DFT results

Compound  Symmetry  System  Method  Result
Cs2AuI  Cmcm  -  WC  effective mass of electrons 0.70 m_0
BrH4ILiNaO2  Pm, monoclinic  at 4 GPa  r2SCAN+D3(BJ)  low-frequency dielectric constant 7